Calculated properties

Compound	Case	Theory	Remark	Harmonic frequency [1/cm]	Band position with Morse anharmonic correction [1/cm]	ν̃_harm with H replaced by ²H [1/cm]
hydroxylated α-cristobalite SiO2(101) (single silanols, 4.9 OH/nm²)	band of the O-H stretch of OH bonded to Si (one mode per cell) at the reacting site before the step Zn-O-H* + HfCl4 → Zn-O-HfCl3* + HCl (earlier: ZnMe2 binds at O-H and loses Me as CH4, then H2O replaces the grafted group's Me with OH, releasing CH4), 1.6 nm² surface cell	r2SCAN+rVV10	such values missed their lab check in r2SCAN+rVV10	3786	3598	2757